Relaxed structures from a DFT study of Zr on Si's site at the Lomer edge dislocation in Si (Fd-3m)

They can include metastable forms and reference structures, such as a clean host or a free molecule. Learned potentials proposed many of the starting structures, and made any amorphous part.

The defect in the dipole's cell (Si559Zr), relaxed in r2SCAN:
560
Lattice="19.118 -19.3038 -1.9265 19.1181 19.3038 1.9234 0 0 15.3992" pbc="T T T"
Si 19.188 -17.248 -0.002
Si 21.208 -15.867 -0.002
Si 17.376 -15.843 -0.002
Si 15.892 -11.676 -0.002
Si 19.625 -11.738 -0.002
Si 23.466 -11.733 -0.003
Si 12.115 -11.565 -0.003
Si 25.447 -10.37 -0.002
Si 14.042 -10.298 -0.003
Si 17.783 -10.313 -0.002
Si 21.55 -10.343 -0.002
Si 8.277 -6.47 -0.001
Si 12.119 -6.472 -0.002
Si 15.835 -6.304 -0.001
Si 19.552 -6.171 -0.002
Si 23.411 -6.153 -0.002
Si 27.36 -6.04 -0.002
Si 31.286 -6.049 -0.002
Si 10.199 -5.237 -0.001
Si 6.495 -5.02 -0.001
Si 13.904 -5.022 -0.001
Si 17.59 -4.809 -0.002
Si 21.42 -4.777 -0.002
Si 25.309 -4.73 -0.002
Si 33.341 -4.742 -0.002
Si 29.333 -4.59 -0.002
Si 9.012 -1.24 -0.001
Si 11.397 -1.242 -0.001
Si 5.412 -0.764 0
Si 15.006 -0.758 -0.001
Si 26.821 -0.792 -0.003
Si 1.54 -0.708 0
Si 18.93 -0.663 -0.001
Si 35.904 -0.668 -0.003
Si 31.964 -0.565 -0.003
Si 23.062 -0.357 -0.002
Si 18.846 -18.593 1.924
Si 17.572 -14.486 1.922
Si 21.39 -14.496 1.922
Si 19.526 -13.106 1.922
Si 23.392 -13.136 1.922
Si 15.822 -12.989 1.924
Si 10.19 -9.018 1.919
Si 14.048 -9.011 1.922
Si 17.789 -8.974 1.922
Si 21.555 -8.949 1.921
Si 25.45 -8.934 1.922
Si 29.314 -8.933 1.923
Si 12.123 -7.751 1.921
Si 8.263 -7.747 1.923
Si 15.894 -7.622 1.922
Si 23.474 -7.563 1.919
Si 19.636 -7.548 1.919
Si 27.381 -7.488 1.922
Si 10.202 -3.991 1.923
Si 6.59 -3.719 1.923
Si 13.818 -3.719 1.923
Si 17.418 -3.444 1.918
Si 21.289 -3.364 1.895
Si 25.195 -3.338 1.932
Si 33.473 -3.345 1.924
Si 8.513 -2.475 1.922
Si 11.892 -2.477 1.924
Si 4.99 -2.098 1.924
Si 15.419 -2.096 1.922
Si 19.233 -2.034 1.912
Si 35.574 -2.022 1.923
Si 23.141 -1.919 1.856
Si 31.577 -1.908 1.93
Si 7.936 1.896 1.924
Si 12.447 1.893 1.923
Si 3.932 2.022 1.925
Si 16.442 2.024 1.923
Si 20.282 2.063 1.915
Si 34.502 2.098 1.921
Si 27.574 2.388 1.89
Si 30.978 2.488 1.933
Si 10.191 3.108 1.924
Si 6.039 3.342 1.924
Si 14.338 3.342 1.924
Si 18.273 3.446 1.926
Si 25.62 3.659 1.929
Si 32.907 3.728 1.925
Si 29.242 3.955 1.9
Si 8.255 7.481 1.924
Si 12.129 7.48 1.924
Si 16.033 7.571 1.925
Si 19.862 7.583 1.928
Si 23.609 7.623 1.923
Si 27.364 7.733 1.917
Si 10.193 8.922 1.924
Si 14.055 8.932 1.925
Si 17.942 8.971 1.925
Si 21.719 8.987 1.923
Si 25.451 9.011 1.922
Si 29.299 9 1.918
Si 23.684 12.997 1.923
Si 16.113 13.139 1.924
Si 19.979 13.111 1.923
Si 18.115 14.499 1.924
Si 21.931 14.49 1.923
Si 29.364 -3.168 1.958
Si 27.161 -1.986 1.967
Si 22.001 3.569 1.982
Si 23.864 2.148 2.096
Si 19.195 -17.248 3.848
Si 21.212 -15.866 3.848
Si 17.386 -15.841 3.848
Si 15.893 -11.676 3.848
Si 19.626 -11.737 3.846
Si 23.466 -11.733 3.847
Si 12.114 -11.571 3.84
Si 25.447 -10.37 3.847
Si 14.039 -10.302 3.843
Si 17.783 -10.312 3.846
Si 21.55 -10.342 3.845
Si 8.278 -6.471 3.848
Si 12.117 -6.476 3.847
Si 15.834 -6.306 3.846
Si 19.554 -6.167 3.834
Si 23.402 -6.163 3.846
Si 10.198 -5.238 3.848
Si 6.495 -5.021 3.848
Si 13.902 -5.025 3.846
Si 17.589 -4.807 3.841
Si 21.423 -4.766 3.821
Si 25.299 -4.748 3.846
Si 33.34 -4.741 3.849
Si 9.007 -1.243 3.848
Si 11.389 -1.245 3.849
Si 5.411 -0.764 3.849
Si 14.983 -0.765 3.847
Si 1.539 -0.708 3.849
Si 18.858 -0.705 3.844
Si 22.724 -0.674 3.841
Si 35.901 -0.667 3.847
Si 26.676 -0.573 3.839
Si 31.96 -0.548 3.848
Si 7.546 0.544 3.849
Si 12.846 0.544 3.848
Si 3.603 0.668 3.85
Si 16.789 0.67 3.846
Si 20.662 0.721 3.841
Si 34.092 0.765 3.848
Si 30.495 1.237 3.85
Si 10.191 4.57 3.849
Si 6.166 4.74 3.849
Si 14.213 4.74 3.85
Si 25.597 4.997 3.846
Si 33.012 5.026 3.849
Si 29.284 5.208 3.832
Si 8.229 6.033 3.849
Si 12.152 6.033 3.849
Si 23.674 6.307 3.845
Si 27.374 6.457 3.841
Si 31.21 6.451 3.836
Si 21.724 10.324 3.848
Si 25.457 10.296 3.847
Si 19.879 11.745 3.849
Si 23.614 11.684 3.847
Si 22.122 15.846 3.848
Si 18.297 15.869 3.849
Si 20.312 17.252 3.848
Si 31.293 -6.061 3.86
Si 27.359 -6.048 3.852
Si 29.341 -4.615 3.868
Si 24.525 0.759 3.9
Si 28.113 1.223 3.852
Si 18.1 4.815 3.853
Si 21.868 4.885 3.898
Si 16.101 6.17 3.851
Si 19.932 6.245 3.872
Si 14.06 10.365 3.85
Si 17.951 10.357 3.851
Si 16.034 11.739 3.85
Si 12.136 11.811 3.851
Si 18.847 -18.592 5.773
Si 17.576 -14.484 5.773
Si 21.391 -14.495 5.773
Si 19.528 -13.104 5.772
Si 23.393 -13.135 5.772
Si 15.825 -12.989 5.774
Si 10.191 -9.021 5.773
Si 14.045 -9.018 5.772
Si 17.79 -8.971 5.768
Si 21.55 -8.952 5.771
Si 25.447 -8.937 5.773
Si 29.313 -8.935 5.775
Si 12.123 -7.752 5.772
Si 8.266 -7.746 5.774
Si 15.891 -7.625 5.77
Si 23.469 -7.568 5.77
Si 19.637 -7.544 5.763
Si 27.377 -7.492 5.775
Si 10.196 -3.993 5.774
Si 6.586 -3.72 5.774
Si 13.807 -3.725 5.773
Si 17.394 -3.458 5.771
Si 21.22 -3.434 5.771
Si 25.162 -3.351 5.771
Si 33.463 -3.342 5.773
Si 29.318 -3.126 5.772
Si 8.508 -2.477 5.773
Si 11.885 -2.479 5.774
Si 4.988 -2.097 5.774
Si 15.404 -2.1 5.772
Si 19.203 -2.049 5.771
Si 23.058 -2.019 5.771
Si 35.568 -2.02 5.772
Si 27.059 -1.91 5.774
Si 31.566 -1.898 5.773
Si 7.938 1.895 5.774
Si 12.45 1.893 5.773
Si 3.936 2.022 5.774
Si 16.451 2.021 5.773
Si 20.305 2.055 5.772
Si 24.1 2.099 5.799
Si 34.518 2.1 5.772
Si 27.617 2.467 5.774
Si 30.997 2.476 5.772
Si 10.193 3.108 5.774
Si 6.042 3.342 5.774
Si 14.344 3.341 5.774
Si 18.289 3.44 5.773
Si 22.106 3.469 5.777
Si 25.698 3.713 5.782
Si 32.92 3.722 5.772
Si 29.303 3.984 5.772
Si 8.255 7.481 5.774
Si 12.129 7.48 5.775
Si 16.033 7.572 5.776
Si 19.857 7.595 5.791
Si 23.618 7.624 5.771
Si 27.372 7.739 5.768
Si 10.193 8.922 5.775
Si 14.055 8.932 5.776
Si 17.938 8.978 5.783
Si 21.724 8.987 5.772
Si 25.456 9.014 5.773
Si 29.305 9.004 5.767
Si 23.685 12.998 5.772
Si 16.112 13.142 5.774
Si 19.98 13.111 5.774
Si 18.115 14.499 5.774
Si 21.931 14.49 5.773
Si 19.196 -17.248 7.698
Si 21.212 -15.866 7.698
Si 17.387 -15.841 7.698
Si 15.897 -11.671 7.698
Si 19.625 -11.737 7.698
Si 23.464 -11.733 7.697
Si 12.116 -11.57 7.707
Si 25.446 -10.372 7.697
Si 14.041 -10.299 7.703
Si 17.788 -10.305 7.698
Si 21.548 -10.343 7.698
Si 8.276 -6.472 7.7
Si 12.113 -6.477 7.699
Si 15.826 -6.311 7.697
Si 19.534 -6.191 7.698
Si 23.396 -6.169 7.697
Si 27.35 -6.042 7.697
Si 31.278 -6.044 7.697
Si 10.196 -5.238 7.699
Si 6.494 -5.021 7.699
Si 13.897 -5.027 7.699
Si 17.579 -4.815 7.697
Si 21.397 -4.804 7.698
Si 25.287 -4.745 7.697
Si 33.334 -4.738 7.698
Si 29.315 -4.582 7.697
Si 9.006 -1.244 7.698
Si 11.388 -1.246 7.699
Si 5.411 -0.764 7.699
Si 14.98 -0.766 7.698
Si 1.54 -0.708 7.699
Si 18.852 -0.709 7.698
Si 22.725 -0.669 7.698
Si 35.903 -0.666 7.697
Si 26.666 -0.557 7.697
Si 31.961 -0.547 7.697
Si 7.546 0.544 7.699
Si 12.845 0.543 7.699
Si 3.603 0.669 7.699
Si 16.787 0.668 7.698
Si 20.661 0.713 7.698
Si 24.532 0.76 7.699
Si 34.095 0.766 7.697
Si 28.122 1.232 7.696
Si 30.503 1.242 7.698
Si 10.192 4.569 7.699
Si 6.167 4.74 7.699
Si 14.217 4.738 7.699
Si 18.109 4.809 7.698
Si 21.921 4.825 7.698
Si 25.605 5.031 7.698
Si 33.015 5.024 7.697
Si 29.307 5.233 7.697
Si 8.23 6.033 7.699
Si 12.155 6.031 7.699
Si 16.108 6.167 7.698
Si 19.966 6.206 7.698
Si 23.677 6.313 7.697
Si 27.39 6.472 7.697
Si 31.227 6.468 7.697
Si 21.73 10.323 7.697
Si 25.46 10.299 7.697
Si 14.061 10.362 7.703
Si 17.944 10.37 7.699
Si 16.029 11.747 7.7
Si 19.882 11.744 7.698
Si 23.616 11.686 7.697
Si 12.139 11.804 7.707
Si 22.119 15.846 7.698
Si 18.292 15.87 7.698
Si 20.309 17.252 7.698
Si 18.846 -18.593 9.623
Si 17.573 -14.485 9.623
Si 21.389 -14.495 9.623
Si 19.526 -13.105 9.623
Si 23.391 -13.135 9.623
Si 15.824 -12.986 9.622
Si 10.19 -9.018 9.629
Si 14.049 -9.01 9.626
Si 17.791 -8.971 9.629
Si 21.551 -8.952 9.624
Si 25.447 -8.937 9.622
Si 29.314 -8.935 9.619
Si 12.123 -7.751 9.627
Si 8.263 -7.746 9.625
Si 15.895 -7.619 9.627
Si 23.469 -7.568 9.625
Si 19.637 -7.544 9.633
Si 27.378 -7.492 9.62
Si 10.196 -3.992 9.624
Si 6.586 -3.719 9.624
Si 13.808 -3.723 9.623
Si 17.394 -3.458 9.624
Si 21.22 -3.434 9.625
Si 25.162 -3.351 9.624
Si 33.463 -3.341 9.623
Si 29.319 -3.126 9.622
Si 8.509 -2.476 9.624
Si 11.886 -2.479 9.624
Si 4.988 -2.097 9.624
Si 15.405 -2.099 9.623
Si 19.203 -2.049 9.626
Si 23.058 -2.019 9.625
Si 35.569 -2.02 9.621
Si 27.06 -1.91 9.62
Si 31.566 -1.898 9.621
Si 7.938 1.895 9.624
Si 12.45 1.893 9.624
Si 3.936 2.022 9.624
Si 16.451 2.021 9.624
Si 20.305 2.055 9.624
Si 24.1 2.099 9.6
Si 34.518 2.1 9.621
Si 27.617 2.468 9.618
Si 30.997 2.476 9.623
Si 10.193 3.108 9.624
Si 6.042 3.342 9.624
Si 14.344 3.341 9.624
Si 18.289 3.44 9.623
Si 22.106 3.47 9.62
Si 25.698 3.714 9.613
Si 32.92 3.722 9.623
Si 29.303 3.984 9.623
Si 8.254 7.479 9.624
Si 12.13 7.477 9.623
Si 16.036 7.568 9.622
Si 19.858 7.595 9.605
Si 23.619 7.625 9.623
Si 27.373 7.74 9.626
Si 10.193 8.918 9.623
Si 14.059 8.925 9.623
Si 17.939 8.977 9.614
Si 21.725 8.987 9.623
Si 25.457 9.014 9.622
Si 29.307 9.005 9.626
Si 23.683 12.998 9.623
Si 16.108 13.144 9.625
Si 19.978 13.112 9.623
Si 18.112 14.499 9.623
Si 21.929 14.49 9.623
Si 19.188 -17.248 11.548
Si 21.208 -15.866 11.547
Si 17.376 -15.842 11.548
Si 15.892 -11.676 11.549
Si 19.625 -11.737 11.549
Si 23.465 -11.733 11.548
Si 12.116 -11.564 11.55
Si 25.447 -10.37 11.548
Si 14.042 -10.298 11.55
Si 21.549 -10.342 11.549
Si 8.277 -6.47 11.55
Si 12.119 -6.472 11.55
Si 23.402 -6.162 11.549
Si 31.293 -6.062 11.534
Si 27.359 -6.048 11.542
Si 10.198 -5.237 11.55
Si 6.495 -5.02 11.549
Si 25.3 -4.748 11.548
Si 33.341 -4.744 11.544
Si 29.341 -4.615 11.527
Si 9.007 -1.242 11.549
Si 11.39 -1.245 11.549
Si 5.411 -0.764 11.549
Si 14.983 -0.765 11.549
Si 1.539 -0.708 11.549
Si 35.902 -0.667 11.546
Si 31.961 -0.548 11.546
Si 7.546 0.545 11.549
Si 12.846 0.544 11.549
Si 3.603 0.668 11.549
Si 24.527 0.758 11.498
Si 34.092 0.765 11.544
Si 28.113 1.223 11.539
Si 30.495 1.237 11.545
Si 10.191 4.569 11.549
Si 6.165 4.74 11.549
Si 14.214 4.739 11.548
Si 18.1 4.814 11.545
Si 21.869 4.886 11.499
Si 25.599 5 11.548
Si 33.014 5.028 11.544
Si 8.228 6.033 11.549
Si 12.152 6.031 11.549
Si 16.102 6.168 11.547
Si 19.932 6.245 11.525
Si 23.675 6.308 11.549
Si 21.725 10.324 11.547
Si 25.457 10.296 11.548
Si 14.063 10.36 11.543
Si 17.951 10.357 11.546
Si 16.034 11.738 11.546
Si 19.879 11.744 11.547
Si 23.614 11.684 11.548
Si 12.139 11.803 11.54
Si 22.119 15.846 11.548
Si 18.293 15.87 11.548
Si 20.309 17.252 11.548
Si 17.783 -10.312 11.551
Si 15.836 -6.303 11.552
Si 19.555 -6.166 11.562
Si 13.904 -5.022 11.551
Si 17.591 -4.805 11.555
Si 21.423 -4.766 11.575
Si 18.858 -0.705 11.552
Si 22.724 -0.673 11.555
Si 26.677 -0.574 11.555
Si 16.789 0.67 11.55
Si 20.663 0.722 11.554
Si 29.286 5.21 11.562
Si 27.376 6.459 11.553
Si 31.211 6.452 11.557
Si 23.865 2.152 13.299
Si 29.364 -3.168 13.437
Si 27.161 -1.987 13.427
Si 22 3.569 13.415
Si 18.846 -18.593 13.473
Si 17.57 -14.486 13.473
Si 21.388 -14.496 13.472
Si 19.524 -13.107 13.473
Si 23.391 -13.136 13.472
Si 15.819 -12.991 13.473
Si 10.191 -9.016 13.474
Si 14.049 -9.01 13.473
Si 17.79 -8.973 13.475
Si 21.555 -8.949 13.474
Si 25.45 -8.934 13.472
Si 29.315 -8.933 13.471
Si 8.262 -7.746 13.474
Si 12.124 -7.749 13.474
Si 15.895 -7.621 13.474
Si 23.475 -7.563 13.475
Si 19.636 -7.548 13.477
Si 27.381 -7.488 13.472
Si 10.202 -3.99 13.474
Si 6.59 -3.718 13.474
Si 13.818 -3.718 13.475
Si 17.419 -3.442 13.479
Si 21.289 -3.363 13.501
Si 25.195 -3.339 13.462
Si 33.474 -3.347 13.47
Si 8.513 -2.475 13.475
Si 11.893 -2.477 13.474
Si 4.99 -2.097 13.474
Si 15.42 -2.095 13.475
Si 19.234 -2.033 13.485
Si 35.573 -2.022 13.471
Si 23.142 -1.919 13.539
Si 31.578 -1.909 13.463
Si 7.936 1.896 13.474
Si 12.447 1.893 13.474
Si 3.932 2.022 13.474
Si 16.442 2.023 13.475
Si 20.282 2.063 13.481
Si 34.503 2.099 13.471
Si 27.573 2.388 13.5
Si 30.979 2.489 13.461
Si 10.191 3.108 13.474
Si 6.039 3.342 13.474
Si 14.338 3.342 13.474
Si 18.274 3.445 13.471
Si 25.621 3.661 13.465
Si 32.908 3.729 13.468
Si 29.242 3.955 13.494
Si 8.255 7.481 13.473
Si 12.128 7.48 13.473
Si 16.032 7.571 13.472
Si 19.862 7.584 13.469
Si 23.609 7.623 13.472
Si 27.364 7.733 13.478
Si 10.193 8.922 13.473
Si 14.055 8.932 13.472
Si 17.942 8.971 13.472
Si 21.719 8.987 13.472
Si 25.451 9.011 13.473
Si 29.3 9.001 13.477
Si 23.684 12.997 13.473
Si 16.114 13.138 13.472
Si 19.979 13.111 13.473
Si 18.115 14.498 13.473
Si 21.931 14.49 13.473
Si 7.547 0.545 15.399
Si 12.857 0.546 15.398
Si 3.603 0.668 15.399
Si 16.82 0.677 15.398
Si 20.775 0.743 15.397
Si 34.091 0.76 15.396
Si 28.18 1.079 15.394
Si 30.554 1.26 15.396
Zr 25.173 1.374 15.397
Si 10.19 4.57 15.398
Si 6.165 4.74 15.398
Si 14.212 4.74 15.399
Si 18.097 4.813 15.398
Si 21.885 4.85 15.398
Si 25.569 4.982 15.397
Si 33.007 5.024 15.396
Si 29.288 5.227 15.396
Si 8.228 6.034 15.399
Si 12.151 6.033 15.398
Si 16.1 6.171 15.398
Si 19.944 6.224 15.398
Si 23.662 6.308 15.397
Si 27.358 6.443 15.397
Si 31.215 6.461 15.396
Si 21.724 10.323 15.397
Si 25.456 10.296 15.397
Si 14.06 10.364 15.398
Si 17.95 10.357 15.398
Si 16.034 11.739 15.398
Si 19.879 11.744 15.398
Si 23.613 11.684 15.397
Si 12.137 11.81 15.397
Si 22.121 15.846 15.398
Si 18.297 15.869 15.398
Si 20.312 17.252 15.397
